Calculated properties

| compound | theory | remark | activation barrier from the adsorbed reactant [eV] |
|---|---|---|---|
| *BH2F → *BH2 + *F over Ru(0001) | RPBE//rev-vdW-DF2 | a bond is so stretched that an adsorbate may be little more than its pieces | 1.47 |